Compound  Case  Method  Normal stress (at 0% strain) [GPa]  Normal stress (at 3% strain) [GPa]  Normal stress (at 6% strain) [GPa]  Normal stress (at 9% strain) [GPa]  Normal stress (at 12% strain) [GPa]  Normal stress (at 15% strain) [GPa]
Re substituting for Mo at the Σ3 (111)[1-10] symmetric tilt grain boundary in bcc Mo  Re at one atom per 0.17 nm² of GB, loading along the GB normal at 0 K, no Poisson relaxation, 30-site bicrystal cell, narrowest dimension 4.5 Å, GB separation 14 Å, strain from clean bicrystal length L_0, σ > 0 in tension  RPBE  -0.2  8.9  16.5  22.4  27.1  30.7